First-principles data

DFT (PBEsol) predicts that Pd<sub>7</sub>AuAl<sub>8</sub> [Cm, monoclinic] (remark: doubtful: the cell and its end members may not have kept one structure) has an energy of mixing from AuAl and PdAl in the Pnma structure of -6.563 meV/atom.